First-principles data

## epsilon-FeSi, pressurized to 4 GPa
PBE0 results
remark: doubtful
computed electronic band gap: 1.8 eV
experiment: FeSi (cubic, P213) at ambient pressure: band gap = 0.06 eV (approximate, below 100 K; gap closes at higher temperature)